First-principles data

hybrid DFT (HSE06) predicts that interstitial oxygen in amorphous indium gallium zinc oxide (In:Ga:Zn = 4:1:1) (site that forms a peroxide in charge state 0, with O–In bond lengths of 2.15 and 2.37 Å for one O and 2.15, 2.28 and 2.38 Å for the other) (remark: a learned potential made the glass; not checked against measurements, and a related check on crystals missed; a single hole may be bound too weakly; one site in one model) has an effective U parameter (correlation energy) of -0.98 eV.